DFT results

HSE03+SOC gives Sc2GeTe4 (P-1) a calculated minimum direct band gap of 0.948 eV. r²SCAN+SOC gives the (010) facet of Ba2Se3 (P-1) (14.7 Å thick film) a calculated minimum direct band gap of 2.006 eV. HSE12s gives the (11-20) surface of HgZn3STe3 (P3m1) (4.2 Å film) a calculated minimum direct band gap of 3.189 eV. DFT (PBEsol) gives InCdPS (R3m) a calculated minimum direct band gap of 0.664 eV. hybrid DFT (HSE06) gives the (110) facet of tin ditelluride (SnTe2) (Pa-3) (10.6 Å thick film) a calculated minimum direct band gap of 0.997 eV. hybrid DFT (HSE06) gives a (010) film of Bi4In2Ba3 (roughly 7 angstroms thick, using the ordered phase's crystallographic axes) a calculated minimum direct band gap of 0.497 eV. DFT (r2SCAN) predicts that the (11-20) facet of cadmium cyanamide (CdCN2) (R-3m) (15.9 Å thick film) has a calculated minimum direct band gap of 2.548 eV. hybrid DFT (HSE06) gives AuInTe2 (P21) (remark: doubtful) a calculated minimum direct band gap of 0.891 eV. HSE12 gives the (010) facet of AlScY2O6 (P2_1/c) (5.5 Å thick film) a calculated minimum direct band gap of 4.993 eV. hybrid DFT (HSE06) gives the (001) surface of LaAl3O6 (C2/c) (10.9 Å film) a calculated minimum direct band gap of 5.202 eV. rVV10 gives the (110) surface of Rb2PtH6 (Fm-3m) (6.0 Å film) a calculated minimum direct band gap of 4.019 eV. DFT-LDA predicts that scheelite-type lithium lutetium fluoride has a calculated minimum direct band gap of 7.090 eV. When it is measured, the band gap is 11.0 eV (scheelite).